{"compound": "VSi2", "space_group": "P6222", "system": "interstitial B", "method": "RPBE", "remark": "not checked against measurements", "relative formation energy of B (most stable site = 0) under extreme Si-rich conditions, at which a native defect forms at no energy cost [eV]": 0.41}